HSE predicts that potassium tetratitanate (K₂Ti₄O₉) (#12) (uniaxial strain ∥ [010]: +1.2%) (remark: doubtful) has a hole effective mass (harmonic mean over directions) of 4.544 m₀.
GGA-PBEsol gives Y₂Ga₄AlInN₈ (#38) a hole effective mass (harmonic mean over directions) of 2.278 m₀ and a median energy of optical transitions of 5.844 eV.
TM gives intermetallic LiVPtCd (#216) a hole effective mass (harmonic mean over directions) of 0.267 m₀.
r2SCAN+D3(BJ) gives carbonyl sulfide (COS) (#160) a hole effective mass (harmonic mean over directions) of 3.583 m₀.